Computed values

ZrTiSi2 [Pmmm], at 8 GPa by optB88-vdW → computed band gap 0.00 eV